DFT results

Compound, Functional, Result
cubic TiN(100) on top of monoclinic La2SiO5(010), r2SCAN+rVV10, minimum atom–atom distance between film and substrate 2.00 Å; potential step due to the interface dipole 0.911 eV
tetragonal Ba4Sb2O(101) on top of trigonal SiO2(10-10), r2SCAN+rVV10, minimum atom–atom distance between film and substrate 1.61 Å